[r2SCAN and HSE06] Rb2Cu(H2P2O7)2·2H2O [#2]: ion-clamped dielectric constant = 2.26, ionic part of the relative permittivity = 2.91, real part of the refractive index = 1.50, linear birefringence = 0.041, reflectance in the transparent region below the gap = 0.040, electronic part of the polarisability (α_el) = 26.7 Å³ per formula unit